Simulation summary

- Ca5P3H (#193), (10-10) slab, P termination above Ca, from the bulk band edges: HSE06 electron affinity 2.9 eV
- Hg2P2Se6 (#15), substitutional Cl impurity at the Se site, Wyckoff site 8f, x = 0.21, y = 0.11, z = 0.16, optimal growth conditions for forming this defect: r2SCAN+rVV10 with HSE06 band edges formation energy with Fermi level at valence band top (charge +1) -0.36 eV, formation energy with Fermi level at valence band top (charge -1) 1.92 eV
- Sr2ZnBiP (#11), substitutional Fe impurity at the Zn site: r2SCAN+rVV10 with HSE06 band edges emission width at 300 K (hole capture at charge -1) 0.24 eV
- Y11Ni4In9 (#65), (1 0 0) slab, a half-occupied layer of Y termination above Y: r2SCAN outer atoms move out from slab middle (Y) -0.16 Å
- InSbS3 (Pnma), F on S's site, site 4c at 0.31 0.25 0.21, in the growth that favours it most: r2SCAN+rVV10 with HSE06 band edges (remark: further charges may be stable) formation energy with Fermi level at valence band top (charge +1) -0.62 eV, formation energy with Fermi level at valence band top (charge 0) 1.10 eV, formation energy with Fermi level at valence band top (charge -1) 2.69 eV
- Mg2Si (magnesium silicide) (#225), (1 1 1) slab, Mg termination above Si, from the bulk band edges: r2SCAN ionization energy 3.2 eV
- molybdite (molybdenum trioxide), interstitial Li atom: r2SCAN+rVV10 with HSE06 band edges (remark: further charges may be stable) unpaired electrons (charge +1) 0.00, unpaired electrons (charge 0) 1
- Cu2Ga2Te3S (C2), (110) surface, ending in Cu over Te, from the bulk band edges: r2SCAN+rVV10 ionization energy 4.9 eV
- SrRh2O4 (Pmmn), (010) surface, ending in half a plane of Sr over 2 O: r2SCAN outer atoms move out from slab middle (Sr) -0.34 Å
- Ba3Zr2O7 (#139), substitutional Mn impurity at the Zr site: r2SCAN with HSE06 band edges (remark: further charges may be stable) emission width at 300 K (hole capture at charge -1) 0.68 eV
- Y2Pd2In (#127), (1 0 0) slab, a half-occupied layer of In termination above Pd: r2SCAN tensile surface stress averaged over directions 0.6 N/m
- Ag2InAlTe4 (#82), Ag-on-In antisite defect: r2SCAN+rVV10 with HSE06 band edges (remark: further charges may be stable) transition level above valence band (-1/-2) 0.89 eV, transition level below conduction band (-1/-2) 0.64 eV
- wurtzite-derived Mg2SbN3 (#36), (0 1 0) slab, Mg2SbN3 termination above Mg2SbN3: r2SCAN surface energy 1.5 J/m2
- Ba3SrTa2O9 (#164), (01-11) slab, a half-occupied layer of BaO termination above Ba: r2SCAN tensile surface stress averaged over directions 0.4 N/m
- Cu3PSe2S2 (Pmn21), (100) surface, ending in S over 2 Cu and, on the other side, ending in CuPSe2 over S: r2SCAN mean surface energy 0.34 J/m², mean tensile surface stress averaged over directions 0.6 N/m
- CrCoP (#62), neutral vacant Co site, Co-rich growth conditions: r2SCAN defect formation energy 0.9 eV